bare GaAs(110), surface Ga atom (bonded to 3 As, and to Cl of the adsorbate; 0.4 Å below the adsorbate-free surface's top heavy atom) beside intact adsorbed AlMe2Cl, coverage 0.74 per nm² / r2SCAN on r2SCAN+rVV10 geometries / net Bader charge of the gallium atom in the ground state: 0.80 e / Bader charge of Ga with the core hole (hole charge included): 0.76 e
hydroxylated (010) surface of β-Ga2O3 with OH densities of 5.8 nm⁻² (terminal) and 5.8 nm⁻² (bridging), surface Ga atom (bonded to 3 O, and to 2 F of the adsorbate; 1.5 Å below the adsorbate-free surface's top heavy atom) beside reacted MoF6 (split into F5MoO (with O from the slab, on Ga) and F (on Ga)), coverage 0.73 × 10¹⁴ cm⁻² / r2SCAN on r2SCAN+rVV10 geometries (remark: other products may be lower) / net Bader charge of the gallium atom in the ground state: 2.00 e / Bader charge of Ga with the core hole (hole charge included): 2.42 e